{"formula": "BaCuAmS3", "sg": "Cmcm", "xc": "DFT (r2SCAN)", "intraband plasma frequency [eV]": 1.35, "rms Fermi velocity ⟨v_F²⟩^(1/2) [×10⁵ m/s]": 1.98, "ρλ [×10⁻¹⁶ Ω m²]": 58.0, "minimum unscreened plasma frequency [eV]": 0.43, "ωp,max [eV]": 1.95, "ρλ product along the best axis [×10⁻¹⁶ Ω m²]": 28.9}
{"formula": "orthorhombic CaLaMg₄Ir₂", "sg": "Amm2", "xc": "DFT (r2SCAN)", "nearest-neighbour bond length d(Mg–Ir) [Å]": 2.71, "nearest-neighbour bond length d(Ca–Ir) [Å]": 2.96, "nearest-neighbour bond length d(La–Ir) [Å]": 2.99}
{"formula": "tetragonal ScRu₅Ga₄", "sg": "P4/mmm", "xc": "DFT (r2SCAN)", "remark": "metallic, and in good metals electrons carry most of the heat", "ratio of bulk to shear moduli (K/G)": 2.28, "longitudinal acoustic velocity [km/s]": 5.72, "transverse sound velocity [km/s]": 3.01, "vm [km/s]": 3.37, "Debye characteristic temperature [K]": 415, "κ_min [W m⁻¹ K⁻¹]": 1.1}
{"formula": "hexagonal Zr₄InAlN₂", "sg": "P6̄m2", "xc": "DFT (r2SCAN)", "nearest-neighbour bond length d(Zr–N) [Å]": 2.27, "nearest-neighbour bond length d(Zr–Al) [Å]": 2.98, "nearest-neighbour bond length d(Zr–In) [Å]": 3.12}
{"formula": "La4PtAl12", "sg": "Im-3m", "xc": "DFT (r2SCAN)", "average QTAIM atomic volume of La [Å3]": 22.4, "average QTAIM atomic volume of Pt [Å3]": 36.3, "average QTAIM atomic volume of Al [Å3]": 19.0}
{"formula": "triclinic TeSO₅", "sg": "P1̄", "xc": "r2SCAN+rVV10", "C44 [GPa]": 33.5, "C55 [GPa]": 33.6, "C66 [GPa]": 23.8, "C14 [GPa]": -1.3, "C15 [GPa]": -8.5, "C16 [GPa]": -5.0}
{"formula": "trigonal SrGeSeO₆", "sg": "P312", "xc": "r2SCAN shifted to the HSE06 gap", "photon energy at which the direct absorption coefficient reaches 1 μm⁻¹ [eV]": 5.20, "theoretical absorption onset relative to the band gap [eV]": 0.42, "photon energy at which the direct absorption coefficient reaches 10 μm⁻¹ [eV]": 5.62, "linear absorption coefficient (direct transitions, 589 nm) [per μm]": 0.00, "theoretical maximum power conversion efficiency of a 0.5 μm thick solar cell from direct absorption [%]": 0.0}
{"formula": "orthorhombic Sc₄PdAu₃", "sg": "Pmmm", "xc": "DFT (r2SCAN)", "partial DOS of Sc 3d states at EF per eV and Sc atom": 0.77, "partial DOS of Pd 4d states at EF per eV and Pd atom": 0.21, "partial DOS of Au 5d states at EF per eV and Au atom": 0.098}
{"formula": "Sr4FeRh2O9", "sg": "P321", "xc": "r2SCAN+U", "net spin moment [μ_B/atom]": 0.12}
{"formula": "tetragonal SrAu₃Ga₄", "sg": "P4/mmm", "xc": "DFT (r2SCAN)", "incompressibility [GPa]": 79}
{"formula": "tetragonal Y₄MgRh₅", "sg": "P4/mmm", "xc": "DFT (r2SCAN)", "intraband plasma frequency [eV]": 4.23, "rms Fermi velocity ⟨v_F²⟩^(1/2) [×10⁵ m/s]": 6.39, "ρλ [×10⁻¹⁶ Ω m²]": 19.0, "minimum unscreened plasma frequency [eV]": 4.03, "ωp,max [eV]": 4.60, "ρλ product along the best axis [×10⁻¹⁶ Ω m²]": 17.5}
{"formula": "orthorhombic Mn₅Co₆Sb", "sg": "Immm", "xc": "DFT (r2SCAN)", "net spin moment [μ_B/atom]": 1.83}
{"formula": "monoclinic Hf₅NbC₅", "sg": "C2/m", "xc": "DFT (r2SCAN)", "G [GPa]": 161, "tensile modulus [GPa]": 390, "Poisson's ratio (μ)": 0.21, "calculated density [g/cm3]": 11.9, "hydrostatic bulk modulus [GPa]": 227, "A^U": 0.04}
{"formula": "tetragonal MnPtCu₂", "sg": "P4/mmm", "xc": "DFT (r2SCAN)", "partial DOS of Mn 3d states at EF per eV and Mn atom": 0.12, "partial DOS of Pt 5d states at EF per eV and Pt atom": 0.098, "partial DOS of Cu 3d states at EF per eV and Cu atom": 0.060}
{"formula": "monoclinic Pd₆Pt₂Sn", "sg": "C2/m", "xc": "DFT (r2SCAN)", "G [GPa]": 51.5, "tensile modulus [GPa]": 142, "Poisson's ratio (μ)": 0.38, "calculated density [g/cm3]": 13.7, "hydrostatic bulk modulus [GPa]": 194, "A^U": 1.2}
{"formula": "hexagonal Nb₄ZnC₂S", "sg": "P6̄m2", "xc": "DFT (r2SCAN)", "ρλ along the worst axis [×10⁻¹⁶ Ω m²]": 16.3}